Simulation summary

formula; system; method; remark; mean S-Al ICOHP for added sulfur bonded to 3 Al [eV]; ⟨ICOBI⟩(S–Al), added S, CN_Al = 3
S adsorbed on clean Al(111), coverage 7.3 nm⁻²; surface unit cell of 0.83 nm²; r2SCAN+rVV10; "a rebuilt layer, which a real surface needn't reach; from a provisional projection"; -4.65; 0.66